compound & space group & theory & result \\
\hline
BiInO4 & P2/c & r2SCAN+SOC & valence-band spin-splitting energy 0.00 meV; VB spin-splitting coefficient α 0.00 eV Å; conduction-band spin splitting Δ$_c$ 0.00 meV; spin-splitting strength α in the conduction band 0.00 eV Å \\
perovskite CaZrS3 & Pnma & r2SCAN+SOC & valence-band spin-splitting energy 0.00 meV; VB spin-splitting coefficient α 0.00 eV Å; conduction-band spin splitting Δ$_c$ 0.00 meV; spin-splitting strength α in the conduction band 0.00 eV Å \\
Au3 Cs1 Rb2 Sb2 & No. 166 & r2SCAN+SOC & valence-band spin-splitting energy 0.00 meV; VB spin-splitting coefficient α 0.00 eV Å; conduction-band spin splitting Δ$_c$ 0.00 meV; spin-splitting strength α in the conduction band 0.00 eV Å \\
Rh1 Sb1 Te1 & No. 29 & r2SCAN+SOC & valence-band spin-splitting energy 39 meV; conduction-band spin splitting Δ$_c$ 0.00 meV \\
BaAl2O(BO3)2 & R32 & r2SCAN+SOC & valence-band spin-splitting energy 7 meV; conduction-band spin splitting Δ$_c$ 0.00 meV \\
K2CdCr2O8·2H2O & P-1 & r2SCAN+SOC & valence-band spin-splitting energy 0.00 meV; VB spin-splitting coefficient α 0.00 eV Å; conduction-band spin splitting Δ$_c$ 0.00 meV; spin-splitting strength α in the conduction band 0.00 eV Å \\
Sc2 Se3 & No. 164 & r2SCAN+SOC & valence-band spin-splitting energy 0.00 meV; VB spin-splitting coefficient α 0.00 eV Å; conduction-band spin splitting Δ$_c$ 0.00 meV; spin-splitting strength α in the conduction band 0.00 eV Å \\
Fr3 H7 Os1 & No. 42 & r2SCAN+SOC & valence-band spin-splitting energy 2 meV; conduction-band spin splitting Δ$_c$ 0.00 meV \\
Se6 Sn1 Sr5 & No. 12 & r2SCAN+SOC & valence-band spin-splitting energy 0.00 meV; VB spin-splitting coefficient α 0.00 eV Å; conduction-band spin splitting Δ$_c$ 0.00 meV; spin-splitting strength α in the conduction band 0.00 eV Å \\
Au1 Br2 Li1 & No. 166 & r2SCAN+SOC & valence-band spin-splitting energy 0.00 meV; VB spin-splitting coefficient α 0.00 eV Å; conduction-band spin splitting Δ$_c$ 0.00 meV; spin-splitting strength α in the conduction band 0.00 eV Å \\
Cs1 H4 Li1 Na2 & No. 63 & r2SCAN+SOC & valence-band spin-splitting energy 0.00 meV; VB spin-splitting coefficient α 0.00 eV Å; conduction-band spin splitting Δ$_c$ 0.00 meV; spin-splitting strength α in the conduction band 0.00 eV Å \\
Cs4RbK3Br8 & R-3m & r2SCAN+SOC & valence-band spin-splitting energy 0.00 meV; VB spin-splitting coefficient α 0.00 eV Å; conduction-band spin splitting Δ$_c$ 0.00 meV; spin-splitting strength α in the conduction band 0.00 eV Å \\